| compound | space group | functional | lowest zone-center optical phonon frequency (negative if imaginary) [cm⁻¹] | relative permittivity εr (electronic contribution, averaged over directions) | long-wavelength refractive index n∞ averaged over polarisation directions | optical birefringence (extraordinary minus ordinary) |
|---|---|---|---|---|---|---|
| Mg3ZnTi2O8 | R-3m | r²SCAN | 145.0 | 3.831 | 1.957 | -0.063 |